First-principles data

We ran r²SCAN on interstitial F in amorphous InGaZnO4 of low density (4.75 g/cm³) (charge -1, as a fluoride ion, with F bonded to Zn at 2.00 Å, Zn at 2.07 Å) (remark: a learned potential made the glass) and found that its highest harmonic wavenumber of the defect's atoms, with the host held is 356 cm-1 and its Bader charge of that F is -0.81 e.